First-principles data

PBEsol run on hydroxylated m-HfO2(-111) with 2.3 terminal and 2.3 bridging OH groups per nm², band of the Mo-O stretch of O bonded to Mo (one mode per cell) at the reacting site before the step O-MoF5* + H2O → O-MoF4(OH)* + HF (earlier: MoF6 binds at O-H and loses F as HF), 1.3 nm² supercell (remark: other bonds also changed, which the equation doesn't show) finished: bond length averaged over the stretching bonds = 1.669 Å
PBEsol run on otherwise H-covered Si(111), band of the antisymmetric Si-Cl stretch of Cl bonded to Si (one mode per cell) at the reacting site after the step SiHCl3(g) → SiHCl2* + Cl* (at two neighbouring top atoms (bare Si and bare Si)), 1.2 nm² cell (remark: the product may have lower forms) finished: bond length averaged over the stretching bonds = 2.056 Å
r2SCAN+rVV10 run on (0001)-oriented β-Si3N4 with 6.0 NH2 and 6.0 NH surface species per nm², band of the antisymmetric Si-N stretch of NH bonded to two Si (2 modes per cell) at the reacting site before the step N-H* + MoF6 → N-MoF5* + HF, 1.5 nm² supercell (remark: other bonds also changed, which the equation doesn't show) finished: bond length averaged over the stretching bonds = 1.709 Å, axial component of the bond's Cartesian interatomic force constant = 20.4 eV/Å²
rev-vdW-DF2 run on amorphous InGaZnO4 with 6.9 OH/nm², band of the antisymmetric W-F stretch of F bonded to W (one mode per cell) at the reacting site before the step O-H* + O-WF5* → (O)2WF4* + HF (earlier: WF6 binds at O-H and loses F as HF), 1.2 nm² supercell (remark: one small patch, and a learned potential made the glass) finished: bond length averaged over the stretching bonds = 1.921 Å
r2SCAN+rVV10 run on amorphous SiO2 with 4.1 OH/nm², band of the Si-O stretch of O bonded to Hf and Si (the higher in wavenumber of 2 such; one mode per cell) at the reacting site after the step (O)2Hf(NEtMe)2* + H2O → (O)2Hf(NEtMe)(OH)* + HNEtMe (earlier: Hf(NEtMe)4 binds at O-H and loses NEtMe as HNEtMe, then the grafted group loses NEtMe as HNEtMe to another O-H), 1.5 nm² supercell (remark: one small patch, and a learned potential made the glass; the product may have lower forms) finished: bond length averaged over the stretching bonds = 1.605 Å, axial component of the bond's Cartesian interatomic force constant = 26.8 eV/Å², relative contribution of the named vibration to the band = 42 %
r2SCAN+rVV10 run on adsorbate-free Ru(0001), band of the symmetric C-H stretch of CH3 bonded to three Ru (one mode per cell) at the reacting site after the step NMe2* → NMe* + CH3* (earlier: NMe2 is adsorbed alone), 1.0 nm² supercell (remark: the product may have lower forms) finished: bond length averaged over the stretching bonds = 1.116 Å, axial component of the bond's Cartesian interatomic force constant = 24.8 eV/Å²
rev-vdW-DF2 run on adsorbate-free Ir(111), band of the C-C stretch of CH3 bonded to C (2 modes per cell) at the reacting site after the step ZnEt* → Zn* + Et* (earlier: ZnEt2 dissociates at its bond to Et), 1.0 nm² supercell (remark: the product may have lower forms) finished: bond length averaged over the stretching bonds = 1.518 Å
r2SCAN+rVV10 run on Ge(100)-(2×1), with one SH and one H on each dimer, and every SH on the same side of the row, band of the S-H stretch of weakly hydrogen-bonded SH bonded to Ge (one mode per cell) at the reacting site before the step S-H* + SiMe3(NMe2) → S-SiMe3* + HNMe2, 1.3 nm² cell finished: bond length averaged over the stretching bonds = 1.348 Å, axial component of the bond's Cartesian interatomic force constant = 24.2 eV/Å², d(H···S) = 2.85 Å